DFT results

With GGA-PBEsol, we obtain for PbSn2Si (No. 5) an enthalpy of formation of 0.19 eV atom⁻¹.

Calculations on InCuMgTe3 (No. 8) with r²SCAN yield an enthalpy of formation of -0.57 eV atom⁻¹.

With PET-OMAD-S (machine-learned potential), we obtain for PtZr2Ti (No. 40) an enthalpy of formation of -0.59 eV atom⁻¹.

With r²SCAN, we obtain for SnAl2ZnN4 (No. 6) an enthalpy of formation of -0.78 eV atom⁻¹.

Calculations on MoNi (P21/m) with GGA-PBEsol yield an enthalpy of formation of -0.05 eV atom⁻¹.

Calculations on TiRe3S5Te3 (P3m1) with rVV10 yield an enthalpy of formation of -0.32 eV atom⁻¹.

Calculations on CoRuLaAs2 (No. 119) with LDA yield an enthalpy of formation of -0.76 eV atom⁻¹.

Calculations on Cu6MgAl (P-6m2) with GGA-PBEsol yield an enthalpy of formation of -0.12 eV atom⁻¹.